{"formula": "La4NiN2 (023)", "sg": "Cmcm", "xc": "r²SCAN", "workfunction [eV]": 2.64}
{"formula": "RbThS2 (10-17)", "sg": "R-3m", "xc": "r²SCAN", "workfunction [eV]": 1.42}
{"formula": "ZrIrSi (112)", "sg": "Pnma", "xc": "PBEsol", "workfunction [eV]": 4.33}
{"formula": "Mo3Ru (321)", "sg": "Pm-3n", "xc": "r²SCAN", "workfunction [eV]": 4.26}
{"formula": "B2 PdBe (110)", "sg": "Pm-3m", "xc": "r²SCAN", "workfunction [eV]": 5.07}
{"formula": "Co2NiSn3", "sg": "Cmmm", "case": "(010) surface", "xc": "r²SCAN", "workfunction [eV]": 4.42}
{"formula": "B1 indium arsenide (210)", "xc": "r²SCAN", "workfunction [eV]": 4.59, "expt.": "InAs (zincblende, F-43m): work function 4.55 eV"}
{"formula": "CuAgAl (103)", "sg": "P2/m", "xc": "r²SCAN", "workfunction [eV]": 4.36}
{"formula": "La2YO3 (10-11)", "sg": "P-3m1", "xc": "r2SCAN+rVV10", "workfunction [eV]": 2.67}
{"formula": "La2Ni2Ga (010)", "sg": "Immm", "case": "NSP calculation", "xc": "r²SCAN", "workfunction [eV]": 3.51}
{"formula": "La3CBi (012)", "sg": "Pnma", "xc": "r²SCAN", "workfunction [eV]": 2.60}
{"formula": "TaCoB (101)", "sg": "Pnma", "xc": "r²SCAN", "workfunction [eV]": 3.91}